Crystal  Space group  Theory  Remark  Energy of mixing from RuIn2 and RuPb2 in the P4/mmm structure [meV/atom]
Ru2In3Pb  Fmmm  r²SCAN+SOC  doubtful: the cell and its end members may not have kept one structure  16.39